compound, case, theory, remark, result
interstitial fluorine in a monoclinic HfO₂(010) stack between TiN(001) electrodes, "2.0 Å from the electrode's outer plane at interface 1, 9.4×10¹³ per cm²", LAK, one site in one model; the defect moves or rebonds away from this site; includes another atom's leaving its site, "number of electrons the electrode gains from the defect, from Bader analysis -0.49; Bader partial charge of F -0.82 e"
"N substituting for O in a stack of amorphous Al₂O₃ sandwiched between TiN(001) electrodes, with 5.2 nm⁻² of excess O", "1.9 Å from the electrode's outer plane at interface 1, at a site bonded to 2 Al + 1 Ti, 8.6×10¹³ per cm²", GGA-PBEsol, one site in one model, "number of electrons the electrode gains from the defect, from Bader analysis -0.23; Bader partial charge of N -1.74 e"
Al on Si's site in a stack of amorphous SiO₂ between W(110) electrodes with 1.8 more O per nm², "9.5 Å from the electrode's outer plane at interface 1, in the amorphous SiO2, at a site bonded to 4 O, 8.8×10¹³ per cm²", LAK, one site in one model; unstable Bader basins, "number of electrons the electrode gains from the defect, from Bader analysis -0.40; Bader partial charge of Al 2.60 e"
La on Zr's site in a stack of amorphous ZrO2 between TiN(001) electrodes with 5.2 more O per nm², "8.9 Å from the electrode's outer plane at interface 1, in the amorphous ZrO2, at a site bonded to 6 O, 8.6×10¹³ per cm²", r²SCAN, one site in one model, "number of electrons the electrode gains from the defect, from Bader analysis -0.39; Bader partial charge of La 2.16 e; nearest-neighbour distance of the La atom (La–O) 2.27 angstrom"
Cl in place of O in the a-HfO₂ stack between TaN(001) electrodes, "2.0 Å from the electrode's outer plane at interface 1, at a site bonded to 3 Hf + 1 Ta, 8.0×10¹³ per cm²", LAK, one site in one model, "number of electrons the electrode gains from the defect, from Bader analysis 0.35; Bader partial charge of Cl -0.75 e"
Hf-site Nb in O-enriched Mo(110)/m-HfO₂(010)/Mo(110) (+5.6 O/nm²), "3.2 Å from the electrode's outer plane at interface 1, in the monoclinic HfO2, at a site bonded to 7 O, 9.4×10¹³ per cm²", GGA-PBEsol, one site in one model, "number of electrons the electrode gains from the defect, from Bader analysis 0.28; Bader partial charge of Nb 2.66 e"
Al on Si's site in a stack of amorphous SiO₂ between Ru(0001) electrodes with 1.1 more O per nm², "2.6 Å from the electrode's outer plane at interface 1, at a site bonded to 4 O, 10.5×10¹³ per cm²", HSE, one site in one model; run without spin, "number of electrons the electrode gains from the defect, from Bader analysis -0.46; Bader partial charge of Al 2.58 e"
"orthorhombic Hf₀.₅Zr₀.₅O₂ MIM capacitor with (111)-oriented TiN electrodes, 5.6 added O atoms per nm² and one Hf replaced by Mg", "3.0 Å from the electrode's outer plane at interface 1, at a site bonded to 7 O, 6.3×10¹³ per cm²", r²SCAN, one site in one model, "number of electrons the electrode gains from the defect, from Bader analysis -0.79; nearest-neighbour distance of the Mg atom (Mg–O) 2.01 angstrom; Bader partial charge of Mg 1.77 e"
interstitial F in a stack of monoclinic HfO2(001) between Ti3AlC(001) electrodes, "7.6 Å from the electrode's outer plane at interface 1, in the monoclinic HfO2, 7.5×10¹³ per cm²", r²SCAN, one site in one model; the defect moves or rebonds away from this site, "number of electrons the electrode gains from the defect, from Bader analysis -0.29; Bader partial charge of F -0.80 e; nearest-neighbour distance of the F atom (F–Hf) 2.13 angstrom"
"interstitial H atom in a stack of amorphous Al₂O₃ between two Mo(110) electrodes, with 6.2 excess O atoms per nm²", "1.1 Å from the electrode's outer plane at interface 1, 8.9×10¹³ per cm²", GGA-PBEsol, one site in one model, "number of electrons the electrode gains from the defect, from Bader analysis -0.38; Bader partial charge of H -0.43 e"
interstitial O in a stack of amorphous HfO2 and amorphous SiO2 between TiN(001) electrodes with 1.7 more O per nm², "10.5 Å from the electrode's outer plane at interface 1 (with the amorphous HfO2) and 1.7 Å from the boundary between the oxides, in the amorphous HfO2, 8.6×10¹³ per cm²", HSE, one site in one model; the defect moves or rebonds away from this site, "number of electrons the electrode gains from the defect, from Bader analysis -0.96; nearest-neighbour distance of the O atom (O–Hf) 1.93 angstrom; Bader partial charge of O -1.32 e"
N on O's site in a stack of orthorhombic Hf0.5Zr0.5O2 between W(001) electrodes with 6.0 more O per nm², "1.3 Å from the electrode's outer plane at interface 2, at a site bonded to 1 Hf + 2 W, 7.5×10¹³ per cm²", LAK, one site in one model, "number of electrons the electrode gains from the defect, from Bader analysis -0.23; Bader partial charge of N -1.56 e"